1. hexagonal GaN, substitutional lithium impurity at the gallium site (Li$_\text{Ga}$), charge +1, spin 3/2, about Cs symmetry, nucleus: Ga with 4 N at 1.92 to 1.96 Å, 3.84 Å from the atom with the most spin, mean of 3 alike: r2SCAN on HSE06 geometries (remark: a lower, rearranged state exists; the ground state is unsure) C$_{Q}$(⁶⁹Ga) -9.87 MHz, Voronoi spin population of the atom -0.002 electrons
2. beta-Ga$_{2}$O$_{3}$, substitutional nickel impurity at the gallium site (Ni$_\text{Ga}$), charge 0, spin 1/2, on the Ga site with 6 O at a mean 2.00 Å, about C1 symmetry, nucleus: Ga with 4 O at 1.81 to 1.87 Å, 3.37 Å from the atom with the most spin: DD-PBE0 on HSE06 geometries C$_{Q}$(⁶⁹Ga) -17.7 MHz, Voronoi spin population of the atom 0.003 electrons
3. monoclinic InGaZnO$_{4}$ [P2/m], substitutional iron impurity at the gallium site (Fe$_\text{Ga}$), Ga and Zn ordered in rows, charge 0, spin 5/2, about Cs symmetry, nucleus: Ga with 5 O at 1.87 to 2.17 Å, 3.31 Å from the atom with the most spin, mean of 2 alike: r2SCAN on HSE06 geometries C$_{Q}$(⁶⁹Ga) 10.1 MHz, Voronoi spin population of the atom 0.007 electrons